We ran DFT-HSE06 on FeZrF<sub>6</sub> (P-1) and found that its electronic contribution to the dielectric constant is 2.14, its RI is 1.46, its birefringence Δn is 0.016, its sub-bandgap reflectance is 0.035 and its α<sub>el</sub> is 8.14 Å³ per formula unit. We ran r²SCAN+U and HSE06 on CaLaMnSnO<sub>6</sub> (P1) and found that its electronic contribution to the dielectric constant is 4.40, its lattice contribution to the permittivity ε<sub>latt</sub> is 15.4, its RI is 2.10, its birefringence Δn is 0.086, its sub-bandgap reflectance is 0.125 and its α<sub>el</sub> is 15.8 Å³ per formula unit. When NaTiSi2O6 (P-1) is calculated with r²SCAN+U and HSE06, the electronic contribution to the dielectric constant is 2.99, the lattice contribution to the permittivity ε<sub>latt</sub> is 5.15, the RI is 1.73, the birefringence Δn is 0.034, the sub-bandgap reflectance is 0.071 and the α<sub>el</sub> is 10.5 Å³ per formula unit. We ran DFT-HSE06 on CuRuF<sub>5</sub> (Imm2) and found that its electronic contribution to the dielectric constant is 5.47, its RI is 2.34, its birefringence Δn is 0.829, its sub-bandgap reflectance is 0.161 and its α<sub>el</sub> is 13.8 Å³ per formula unit. We ran r²SCAN and HSE06 on CuZnV<sub>2</sub>O<sub>7</sub> (C2) and found that its electronic contribution to the dielectric constant is 3.96, its lattice contribution to the permittivity ε<sub>latt</sub> is 4.76, its RI is 1.99, its birefringence Δn is 0.127, its sub-bandgap reflectance is 0.110 and its α<sub>el</sub> is 17.2 Å³ per formula unit. When La<sub>5</sub>AgSe<sub>8</sub> (I-4) is calculated with r²SCAN and r²SCAN+rVV10, the electronic contribution to the dielectric constant is 8.55, the RI is 2.92, the birefringence Δn is 0.029, the sub-bandgap reflectance is 0.240, the α<sub>el</sub> is 62.8 Å³ per formula unit and the maximum polar LO phonon wavenumber is 209 cm⁻¹. When NaSmS2 (R-3m) is calculated with DFT-r2SCAN, the electronic contribution to the dielectric constant is 4.90, the lattice contribution to the permittivity ε<sub>latt</sub> is 8.76, the RI is 2.21, the birefringence Δn is 0.282, the sub-bandgap reflectance is 0.143 and the α<sub>el</sub> is 12.8 Å³ per formula unit. We ran DFT-HSE06 on LiNd2HO3 (Immm) and found that its electronic contribution to the dielectric constant is 4.67, its RI is 2.16, its birefringence Δn is 0.104, its sub-bandgap reflectance is 0.135 and its α<sub>el</sub> is 10.7 Å³ per formula unit.